cubic PtCu₃ (Pm3̄m), +1% uniaxial strain along [110] by MEAM (force field) => lowest optical phonon frequency at Γ (imaginary shown as negative) 105.0 cm-1
MAX-phase Hf₂SnN by DFT (PBEsol) => lowest optical phonon frequency at Γ (imaginary shown as negative) 53.34 cm-1, phonon resistivity ρ_ph perpendicular to c at T = 300 K 11.76 μΩ-cm, ρ_ph(300 K) along c 37.02 μΩ-cm, λ 0.427, mean free path of electrons at 300 K 8.283 nm
monoclinic Cs₃KLi₂P₂ (Pm) by DFT (r2SCAN) => lowest optical phonon frequency at Γ (imaginary shown as negative) 37.95 cm-1, direction-averaged optical dielectric constant 5.472, n_avg (long-wavelength limit, mean over directions) 2.339
Al2Se5 (C2/m), -1% uniaxial strain along [010] by DFT-LDA => lowest optical phonon frequency at Γ (imaginary shown as negative) 53.81 cm-1
monoclinic LiTe₂S (Cm) by DFT (PBEsol) => lowest optical phonon frequency at Γ (imaginary shown as negative) 45.16 cm-1
orthorhombic Ta₂Nb₂AsN₃ (Pmm2), +1.6% biaxial strain in the (001) plane, other dimensions held by DFT (r2SCAN) => lowest optical phonon frequency at Γ (imaginary shown as negative) 83.09 cm-1
trigonal SrInO₆I (P312) by DFT (r2SCAN) => lowest optical phonon frequency at Γ (imaginary shown as negative) 99.57 cm-1, direction-averaged optical dielectric constant 3.199, n_avg (long-wavelength limit, mean over directions) 1.788, extraordinary minus ordinary refractive index -0.147
rhombohedral WAl₅ (R32), +3.6% uniaxial strain along [1-100] by DFT (r2SCAN) => lowest optical phonon frequency at Γ (imaginary shown as negative) 149.3 cm-1
tetragonal V₄NbB₄ (I4/m) by DFT (r2SCAN) => lowest optical phonon frequency at Γ (imaginary shown as negative) 139.5 cm-1
TaZnRhAl (F-43m) by DFT (PBEsol) => lowest optical phonon frequency at Γ (imaginary shown as negative) 123.5 cm-1
monoclinic Na₂MoO₂Te₂ (C2/c) by hybrid DFT (HSE06) => lowest optical phonon frequency at Γ (imaginary shown as negative) 28.60 cm-1
tetragonal Cr₂Pd (P4/nmm), at 2 GPa by CHGNet 0.3.0 (machine-learned potential) => lowest optical phonon frequency at Γ (imaginary shown as negative) 47.03 cm-1
LiHfPdIn (F-43m) by DFT (PBEsol) => lowest optical phonon frequency at Γ (imaginary shown as negative) 143.3 cm-1, direction-averaged optical dielectric constant 20.37, n_avg (long-wavelength limit, mean over directions) 4.513, extraordinary minus ordinary refractive index 0.000
tetragonal ZnSc₂Hf (P4/mmm) by PET-MAD-S 1.6 (machine-learned potential) => lowest optical phonon frequency at Γ (imaginary shown as negative) 101.3 cm-1
cubic Ba₂LaTaO₆ (Fm3̄m) by DFT (r2SCAN) => lowest optical phonon frequency at Γ (imaginary shown as negative) -140.8 cm-1
orthorhombic Ta₅In₃ (Cmmm) by DFT (r2SCAN) => lowest optical phonon frequency at Γ (imaginary shown as negative) 88.02 cm-1
rhombohedral Sn₃C (R3̄m) by PET-OMat-S (machine-learned potential) => lowest optical phonon frequency at Γ (imaginary shown as negative) -25.90 cm-1
tetragonal YFe₂P₂ (I4/mmm), on the lattice of YRu2P2 by DFT (PBEsol) => lowest optical phonon frequency at Γ (imaginary shown as negative) 115.8 cm-1
trigonal LaPtSb (P3m1) by PET-MAD-S 1.6 (machine-learned potential) (remark: doubtful) => lowest optical phonon frequency at Γ (imaginary shown as negative) 35.26 cm-1
V4Ni (C2/m), on the lattice of V4Rh by DFT (r2SCAN) => lowest optical phonon frequency at Γ (imaginary shown as negative) 134.3 cm-1
beta-tellurium trioxide, -4.5% biaxial strain in the (11-20) plane, other dimensions held by DFT (r2SCAN) => lowest optical phonon frequency at Γ (imaginary shown as negative) 227.2 cm-1, direction-averaged optical dielectric constant 4.344, n_avg (long-wavelength limit, mean over directions) 2.084
Pb2CdSnTe4 (R-3m) by DFT (PBEsol) => lowest optical phonon frequency at Γ (imaginary shown as negative) 40.68 cm-1
orthorhombic ScZr₂AgCu₂Al₃ (Amm2) by PET-OMAD-S (machine-learned potential) => lowest optical phonon frequency at Γ (imaginary shown as negative) 118.0 cm-1
tetragonal ScPd₂Au (P4/mmm) by PET-OMat-S (machine-learned potential) => lowest optical phonon frequency at Γ (imaginary shown as negative) 111.2 cm-1